Simulation summary

crystal  system  theory  remark  Pt 4f7/2 BE (vs. E_F, one-point calibration to experiment) [eV]  Pt 4f7/2 chemical shift referenced to the substrate's own Pt 4f7/2 line [eV]
clean (111) surface of platinum  surface Pt atom (bonded to 9 Pt, and to C of the adsorbate; 0.1 Å above the adsorbate-free surface's top heavy atom; one of 5 alike) beside the adsorbed product of the step W(CO)5* → W(CO)4* + CO* (earlier: W(CO)6 dissociates at its bond to CO), 0.94 nm⁻² coverage  PBEsol ΔSCF on r2SCAN+rVV10 geometries  its lab check passed, but had no case like this; the program warned about the relaxation's electronic state; the product may have lower forms  71.15  0.08